DFT results

F-doped cubic SrTiO3 (Pm-3m) with 2.08% of the O sites substituted (1.0×10²¹ cm⁻³), periodic array of neutral dopants, at the undoped r2SCAN lattice by r²SCAN (remark: not checked against measurements; forms that distort the whole host were lower) → mean linear strain ε_lin if the fixed-cell constraint were released 0.102 %, linear lattice strain per unit dopant concentration 0.97 Å³, calculated shift in band-gap energy when only the dopants' lattice strain is included -0.007 eV
ZnTe (F-43m) with a substitutional sodium concentration of 1.1×10²¹ cm⁻³ (6.25% of the zinc sublattice), periodic array of neutral dopants, at the undoped r2SCAN+rVV10 lattice by r²SCAN (remark: not checked against measurements) → mean linear strain ε_lin if the fixed-cell constraint were released 0.544 %, linear lattice strain per unit dopant concentration 4.90 Å³, calculated shift in band-gap energy when only the dopants' lattice strain is included -0.084 eV
2H-MoS2 (space group P63/mmc) with F replacing 1% of the S atoms (3.7×10²⁰ cm⁻³), bulk layered crystal, periodic array of neutral dopants, at the undoped r2SCAN+rVV10 lattice, site symmetry m by r2SCAN+rVV10 (remark: not checked against measurements; another form is close in energy, and other methods may prefer it) → mean linear strain ε_lin if the fixed-cell constraint were released -0.041 %, relative c-axis expansion expected on cell optimization -0.037 %, in-plane lattice strain (⊥ c) on relaxing the cell -0.043 %, linear lattice strain per unit dopant concentration -1.11 Å³, calculated shift in band-gap energy when only the dopants' lattice strain is included -0.001 eV
O-doped 2H-MoSe2 (P63/mmc, 6.25% of Se sites substituted, 2.0×10²¹ cm⁻³), bulk layered crystal, periodic array of neutral dopants, at the undoped r2SCAN+rVV10 lattice by r2SCAN+rVV10 (remark: not checked against measurements) → mean linear strain ε_lin if the fixed-cell constraint were released -0.663 %, relative c-axis expansion expected on cell optimization 0.282 %, in-plane lattice strain (⊥ c) on relaxing the cell -1.135 %, linear lattice strain per unit dopant concentration -3.28 Å³, calculated shift in band-gap energy when only the dopants' lattice strain is included 0.033 eV